First-principles data

DD-PBE0 on HSE06 geometries run on anatase TiO2 (I41/amd, tetragonal), point defect Cu_Ti, charge 0, spin 3/2, about C2v symmetry, nucleus: Ti with 6 O at 1.88 to 1.98 Å, 3.75 Å from the atom with the most spin, mean of 2 alike (remark: hardly checked against measurements for such a metal; a lower, rearranged state exists) finished: ⁴⁷Ti isotropic hyperfine coupling constant = -1.36 MHz, anisotropic HFCC b(⁴⁷Ti) in A∥ = A_iso + 2b = -0.37 MHz